Formula; Symmetry; Functional; Bulk modulus [GPa]
tetragonal Ba₂GeSb₄S₁₀; P4₂/mbc, tetragonal; r2SCAN+rVV10; 26
YMn2B6; Immm; DFT-r2SCAN; 207
orthorhombic YPtZn; Pnma, orthorhombic; DFT-r2SCAN; 113
rhombohedral Ca₂PtGa; R3m, rhombohedral; r2SCAN+rVV10; 32
orthorhombic BaLa₃Te₄; Cmmm, orthorhombic; r2SCAN+rVV10; 52
cubic Ni₂P; Fm3̄m, cubic; DFT-r2SCAN; 200
cubic La₂₁Fe₈Sn₇C₁₂; Fm3̄m, cubic; DFT-r2SCAN; 63
monoclinic Co₃Se₄; -; DFT-r2SCAN; 84
trigonal Ba₂PdSn₆; P3̄m1, trigonal; DFT-r2SCAN; 34
rhombohedral Ca₂Mg₃Rh; R3̄m, rhombohedral; DFT-r2SCAN; 46
Hf4NbC4; I4/m; DFT-r2SCAN; 213
rhombohedral BaPd₄O₈; R3̄m, rhombohedral; DFT-r2SCAN; 81